GGA-PBEsol gives Zr5NiPt2 (P-4m2) (remark: doubtful: the cell and its end members may not have kept one structure) a mixing energy relative to Zr$_5$Pt$_3$ and Zr$_5$Ni$_3$ in the P$\bar{4}$m2 structure of -14.75 meV per atom.